Formula & System & Method & Remark & Length of the new Si-O bond in the product [Å] \\
\hline
methylated amorphous SiO$_{2}$ as a model for SiOCH, with 2.8 Si–CH$_{3}$ nm⁻² and 1.4 OH nm⁻² & reaction O-H* + SiH2I2 → O-SiH2I* + HI, 1.45 nm² supercell & r²SCAN+rVV10 & one patch of a glass that a learned potential made; the slab may have a lower form & 1.62 \\